Calculated properties

According to r²SCAN, an O atom (bonded to 2 Ga and 1 Zn; to 2 Ga and 2 Zn without the defect; 3.54 Å from the defect) at an O vacancy (charge +2; the missing O was bonded to 1 In and 2 Zn; nearest metals Zn at 2.6 Å, Zn at 2.7 Å, In at 3.1 Å, Zn at 3.5 Å and Ga at 3.6 Å) in amorphous InGaZnO4 (cooled at 270 K/ps) (remark: not checked against measurements; a learned potential made the glass; includes a lasting rearrangement of the glass; without the cell's charged background, about 0.2 eV higher per unit of positive charge; with the core hole its sign may differ) has an initial-state O 1s core-level binding energy shift relative to the O average in the defect-free film of 0.07 eV and an O 1s binding energy shift without final-state effects, relative to the same atom in the absence of the defect of 0.05 eV.

At the r²SCAN level, an O atom (bonded to 4 Zn; 2.70 Å from the defect) at an O vacancy holding two H (charge +2; as one H on metal and a hydroxyl; the missing O was bonded to 1 Ga and 3 Zn; nearest metals Ga at 1.9 Å, Zn at 1.9 Å, Zn at 2.1 Å, Zn at 2.8 Å and Zn at 3.3 Å) in amorphous GaZnO_x (Ga/Zn = 1/2) (remark: not checked against measurements; a learned potential made the glass; without the cell's charged background, about 0.2 eV higher per unit of positive charge; with the core hole its sign may differ) shows an initial-state O 1s core-level binding energy shift relative to the O average in the defect-free film of 0.44 eV and an O 1s binding energy shift without final-state effects, relative to the same atom in the absence of the defect of 0.52 eV.

At the r²SCAN level, an O atom (bonded to 3 Ga; 3.27 Å from the defect) at interstitial H (charge +1; as a hydroxyl; nearest metals Ga at 2.4 Å, Ga at 2.5 Å, Zn at 2.8 Å, Zn at 2.9 Å and Zn at 3.3 Å) in amorphous GaZnO_x (Ga/Zn = 2/1) (remark: not checked against measurements; a learned potential made the glass; includes a lasting rearrangement of the glass; without the cell's charged background, about 0.2 eV higher per unit of positive charge; with the core hole its sign may differ) shows an initial-state O 1s core-level binding energy shift relative to the O average in the defect-free film of -0.32 eV and an O 1s binding energy shift without final-state effects, relative to the same atom in the absence of the defect of 0.31 eV.

At the r²SCAN level, an O atom (bonded to 2 In and 1 Ga; 2.79 Å from the defect) at an O vacancy (charge 0; the missing O was bonded to 1 In and 3 Zn; nearest metals Zn at 1.5 Å, Zn at 1.6 Å, In at 2.0 Å, Zn at 3.1 Å and Ga at 3.6 Å) in amorphous In-Ga-Zn oxide (In:Ga:Zn = 2:1:2) (remark: not checked against measurements; a learned potential made the glass; with the core hole its sign may differ) shows an initial-state O 1s core-level binding energy shift relative to the O average in the defect-free film of -0.05 eV and an O 1s binding energy shift without final-state effects, relative to the same atom in the absence of the defect of -0.17 eV.

According to r²SCAN, an O atom (bonded to 4 Ga; 2.89 Å from the defect) at an O vacancy holding two H (charge 0; as two H on metals; the missing O was bonded to 3 Ga; nearest metals Ga at 1.6 Å, Ga at 1.8 Å, Ga at 2.7 Å, Ga at 2.8 Å and Ga at 3.4 Å) in amorphous-phase Ga2O3 (remark: not checked against measurements; a learned potential made the glass; with the core hole its sign may differ) has an initial-state O 1s core-level binding energy shift relative to the O average in the defect-free film of 0.92 eV and an O 1s binding energy shift without final-state effects, relative to the same atom in the absence of the defect of 0.11 eV.

According to r²SCAN, an O atom (bonded to 1 In and 2 Ga; 3.10 Å from the defect) at interstitial H (charge -1; as a hydroxyl; nearest metals Ga at 2.3 Å, Ga at 2.4 Å, In at 2.6 Å, Ga at 2.8 Å and Ga at 3.0 Å) in amorphous In-Ga oxide (In:Ga = 1:5) (remark: not checked against measurements; a learned potential made the glass; metals trap two of the electrons, and in HSE06 such forms are almost never as stable as charge +1; without the cell's charged background, about 0.2 eV higher per unit of positive charge; with the core hole its sign may differ) has an initial-state O 1s core-level binding energy shift relative to the O average in the defect-free film of 0.22 eV and an O 1s binding energy shift without final-state effects, relative to the same atom in the absence of the defect of 0.12 eV.

At the r²SCAN level, an O atom (bonded to 3 In; 2.88 Å from the defect) at an O vacancy (charge +2; the missing O was bonded to 2 In and 1 Zn; nearest metals In at 1.9 Å, Zn at 2.0 Å, In at 2.2 Å, In at 3.0 Å and In at 3.2 Å) in amorphous InZnO_x (In/Zn = 5/1) (remark: not checked against measurements; a learned potential made the glass; the structure isn't a minimum in HSE06; without the cell's charged background, about 0.2 eV higher per unit of positive charge; with the core hole its sign may differ) shows an initial-state O 1s core-level binding energy shift relative to the O average in the defect-free film of -0.15 eV and an O 1s binding energy shift without final-state effects, relative to the same atom in the absence of the defect of 0.20 eV.

At the r²SCAN level, an O atom (bonded to 3 In and 1 Zn; 3.01 Å from the defect) at interstitial H (charge +1; as a hydroxyl; nearest metals In at 2.6 Å, In at 2.6 Å, In at 2.7 Å, Ga at 2.8 Å and Ga at 2.9 Å) in In-Ga-Zn oxide (amorphous, 3:1:2 metal atomic ratio) (remark: not checked against measurements; a learned potential made the glass; without the cell's charged background, about 0.2 eV higher per unit of positive charge; with the core hole its sign may differ) shows an initial-state O 1s core-level binding energy shift relative to the O average in the defect-free film of 0.34 eV and an O 1s binding energy shift without final-state effects, relative to the same atom in the absence of the defect of -0.27 eV.